Ba0.5Pb0.5Sn0.5Ti0.5O3/KNbO3 heterojunction on a (001) Ba0.5Pb0.5Sn0.5Ti0.5O3 substrate / a dielectric-dependent hybrid + SOC (remark: this method failed a lab check: barrier for electrons) / electron barrier from Ba0.5Pb0.5Sn0.5Ti0.5O3 into KNbO3: -1.415 eV